Simulation summary

## NaTl2O2F3 (R-3m)
an optimally tuned hybrid (PBE-based, with a spin-orbit correction) results
calculated smallest vertical gap minus fundamental gap at the optimally tuned hybrid level: 0.00 eV

## potassium aluminum sulfide (KAlS2) (P2_12_12_1)
an optimally tuned hybrid (PBE-based) results
calculated smallest vertical gap minus fundamental gap at the optimally tuned hybrid level: 0.00 eV
tuned amount of Fock exchange in the short range: 38.4 %
spread Ω of the Wannier function used in the optimal tuning: 2.01 Å²

## gallium aluminum nitride (GaAl3N4) (Pmn2_1)
an optimally tuned hybrid (PBE-based, with a spin-orbit correction) results
calculated smallest vertical gap minus fundamental gap at the optimally tuned hybrid level: 0.00 eV

## cesium lead zinc fluoride (Cs2PbZnF6) (Fm-3m)
an optimally tuned hybrid (PBE-based, with a spin-orbit correction) results
calculated smallest vertical gap minus fundamental gap at the optimally tuned hybrid level: 0.59 eV

## ferruccite (sodium tetrafluoroborate) (Cmcm)
an optimally tuned hybrid (PBE-based) results
calculated smallest vertical gap minus fundamental gap at the optimally tuned hybrid level: 0.25 eV
tuned amount of Fock exchange in the short range: 50.0 %
spread Ω of the Wannier function used in the optimal tuning: 1.15 Å²

## CaHfO3 (R3c)
an optimally tuned hybrid (PBE-based, with a spin-orbit correction) results
calculated smallest vertical gap minus fundamental gap at the optimally tuned hybrid level: 0.01 eV

## Na2(N3)F (C2/m)
an optimally tuned hybrid (PBE-based) results
calculated smallest vertical gap minus fundamental gap at the optimally tuned hybrid level: 0.24 eV
tuned amount of Fock exchange in the short range: 43.3 %
spread Ω of the Wannier function used in the optimal tuning: 2.47 Å²

## YTeCl (Pmmn)
an optimally tuned hybrid (PBE-based, with a spin-orbit correction) results
calculated smallest vertical gap minus fundamental gap at the optimally tuned hybrid level: 0.34 eV

## sodium lead iodide (Na2PbI4) (I4/mmm)
an optimally tuned hybrid (PBE-based, with a spin-orbit correction) results
calculated smallest vertical gap minus fundamental gap at the optimally tuned hybrid level: 0.00 eV

## rutile germanium dioxide (P4_2/mnm)
an optimally tuned hybrid (PBE-based, with a spin-orbit correction) results
calculated smallest vertical gap minus fundamental gap at the optimally tuned hybrid level: 0.00 eV

## Cs2P4O11 (C2)
an optimally tuned hybrid (PBE-based, with a spin-orbit correction) results
calculated smallest vertical gap minus fundamental gap at the optimally tuned hybrid level: 0.00 eV

## LiBr (F-43m)
an optimally tuned hybrid (PBE-based, with a spin-orbit correction) results
calculated smallest vertical gap minus fundamental gap at the optimally tuned hybrid level: 0.00 eV

## potassium hafnium iodide (K2HfI6) (Fm-3m)
an optimally tuned hybrid (PBE-based, with a spin-orbit correction) results
calculated smallest vertical gap minus fundamental gap at the optimally tuned hybrid level: 0.00 eV

## TlSrF3 (P4/nmm)
an optimally tuned hybrid (PBE-based, with a spin-orbit correction) results
calculated smallest vertical gap minus fundamental gap at the optimally tuned hybrid level: 0.33 eV

## tin(II) bromide iodide (Pnma)
an optimally tuned hybrid (PBE-based, with a spin-orbit correction) results
calculated smallest vertical gap minus fundamental gap at the optimally tuned hybrid level: 0.04 eV

## Ba2BiTaO6 (I4/m)
an optimally tuned hybrid (PBE-based, with a spin-orbit correction) results
calculated smallest vertical gap minus fundamental gap at the optimally tuned hybrid level: 0.00 eV